DFT results

r²SCAN run on Al6B in R-3m, no. 166 finished: formation energy = 0.02 eV per atom
r²SCAN run on pentlandite Co9S8 finished: shear modulus = 72 GPa, Young's modulus = 179 GPa
BEEF-vdW run on tetragonal FeS finished: largest atomic moment = 2.04 μB, magnetisation = 0.00 T, size of the spin polarisation at Fermi level = 0.00 %, lead of parallel spins over the best other order = -57 meV per magnetic atom; vs experiment: FeS (hexagonal): ordered moment 4 μB (for Fe, neutron diffraction)
r2SCAN+rVV10 run on CrVTe4 in Pnma finished: largest atomic moment = 3.19 μB, magnetisation = 0.00 T, lead of parallel spins over the best other order = -21 meV per magnetic atom